Computed values

According to HSE06 hybrid DFT, the (001) face of WSi2O6 (C2/c, No. 15) (4.8 Å slab) has an average nearest-neighbor distance of 1.688 Å, a distance between the top and bottom atomic planes of the slab of 4.213 Å and a shortest nearest-neighbor distance of 1.593 Å.
At the r2SCAN meta-GGA level, the (11-20) face of Cr2ZnC (R-3m, No. 166) (4.2 Å slab) shows an average nearest-neighbor distance of 2.116 Å, a distance between the top and bottom atomic planes of the slab of 2.941 Å and a shortest nearest-neighbor distance of 1.938 Å.
At the r2SCAN meta-GGA level, the (11-20) face of MgHfAs2 (R-3m, No. 166) (7.6 Å slab) shows an average nearest-neighbor distance of 2.615 Å, a distance between the top and bottom atomic planes of the slab of 6.236 Å and a shortest nearest-neighbor distance of 2.558 Å.
At the r2SCAN meta-GGA level, the (110) face of HfTiMoPd (P4mm, No. 99) (6.8 Å slab) shows an average nearest-neighbor distance of 2.668 Å, a distance between the top and bottom atomic planes of the slab of 4.667 Å and a shortest nearest-neighbor distance of 2.596 Å.